Computed values

Q: What does DFT (r2SCAN) give for MoAs (space group P-6m2)?
A: The crystallographic density Dx is 8.79 g cm⁻³, the energy relative to competing phases is 38 meV/atom, the crystal binding energy relative to isolated atoms is 4.52 eV per atom and the density of states at the Fermi level is 0.42 per eV per atom.

Task: estimate the r2SCAN+rVV10 result for ThNH (space group Pnma).
Answer: magnetization M 0.00 Bohr magnetons per atom

Q: What does PBEsol, at the excited state's structure give for Ca2(PF6)2ClF (space group P-1)?
A: The depth of the Ce³⁺ 5d level below the conduction band minimum is 1.78 eV.

Task: estimate the Quantum ESPRESSO (PBE, charged gate) result for H|Ge2|F at +0.8% strain with 6×10¹² holes per cm².
Answer: Stark-effect gap shift ΔEg -48 meV

Q: What does hybrid DFT (HSE06) give for 3R-molybdenum(IV) sulfide (space group R3m)?
A: The calculated smallest direct band-gap energy Eg,dir is 2.14 eV.

Q: What does VASP (PBEsol) give for the Ca-segregated Σ5(310) GB in Cu?
A: The work per unit area to separate the interface into two free surfaces is 2.46 J m⁻², the solute segregation energy is -1.92 eV per solute, the segregation energy for the most loosely bound solute is -1.92 eV and the GB expansion is 1.39 Å.

Task: estimate the r2SCAN+rVV10 result for Hf2Cd (space group I4/mmm) (no spin).
Answer: crystallographic density Dx 12.16 g cm⁻³, crystal binding energy relative to isolated atoms 5.00 eV per atom and density of states at the Fermi level 0.78 per eV per atom

Task: estimate the RPBE result for the (210) surface of NdMgSn (space group Pnma).
Answer: hydrogen adsorption energy calculated with the RPBE functional -0.40 eV, ΔE_CH3* (RPBE) 0.65 eV and DFT-RPBE adsorption energy of atomic hydrogen minus that of CH3 -1.05 eV

Task: estimate the DFT (r2SCAN) result for beta-WB (space group Cmcm).
Answer: magnetization M 0.00 Bohr magnetons per atom

Q: What does DFT (PBE) give for the (112) facet of BaAg2Al2 (space group I4/mmm)?
A: The workfunction is 3.20 eV.

Task: estimate the PET-OMat, on slabs that it relaxed and DFT didn't result for cubic barium tin oxide (space group Pm-3m).
Answer: Wulff-averaged surface energy from slabs optimized solely with a machine-learned force field 1.01 J m⁻², fraction of the equilibrium crystal shape covered by its dominant {hkl} family, from slabs relaxed only with a machine-learning potential 46 %, flatness of the Wulff construction from ML-relaxed slabs without DFT relaxation 1, Wulff shape elongation (slabs relaxed with an MLIP only) 1 and equilibrium morphology sphericity from slabs optimized solely with a machine learning force field 0.97

Q: What does DFT (r2SCAN) give for the (101) facet of Zr2Co (space group I4/mcm)?
A: The workfunction is 3.71 eV.